Calculated properties

[r2SCAN meta-GGA] ordered InSb0.25P0.75 (P-43m, no. 215), Ge incorporated on the Sb sublattice (Ge_Sb), 1 in every 4 substituted: calculated maximum gap around the Fermi energy = 0.380 eV, calculated gap between the highest occupied and lowest unoccupied levels = 0.000 eV
[r2SCAN+rVV10] In2GaAl2N5 (Cm): me* = 0.18 m_0
[PET-OMat-S (machine-learned potential)] β-tin(IV) nitride, neutral Sn-site vacancy (V_Sn), N-rich environment, 28 atoms per supercell: formation enthalpy = 8.56 eV
[DFT (PBEsol)] palladium(001), 17.7 Å thick layer: WF = 5.15 eV; vs observed: Pd (Fm-3m): work function 4.99 eV (value at 0 K, vacuum thermionic emission)
[DFT (PBEsol)] Bi2InSbTe6, free-standing 2D crystal: calculated maximum gap around the Fermi energy = 0.552 eV, calculated gap between the highest occupied and lowest unoccupied levels = 0.552 eV
[DFT-LDA] α-quartz SiO2 (P3221), neutral Si vacancy, 27-atom cell: highest spin magnetic moment among all atomic sites = 0.748 μ_B
[MACE-MPA-0 (machine-learned potential)] β-TaNO(001), 10.1 Å thick layer: E_surf = 1.40 J/m^2
[DFT (PBE)] trinickel silicide(111) (Pm-3m, no. 221), 6.1 Å thick layer: E_surf = 1.84 J/m^2